Computed values

At the PBEsol level, MnNF (Pmn2₁, no. 31) shows a formation energy per atom of -1.01 eV/atom.
At the LDA level, Ti₂SSe₃ (P3m1, no. 156) shows a formation energy per atom of -1.23 eV/atom.